First-principles data

Task: estimate the DFT (PBEsol) result for MoNi in #51.
Answer: enthalpy of formation 0.0 eV/atom